compound, symmetry, theory, energy relative to the composition-weighted average of SrHBr and SrHCl in their P4/nmm forms [meV/atom]
Br1 Cl1 H2 Sr2, P4mm, PET-OMat-S (machine-learned potential), 4.436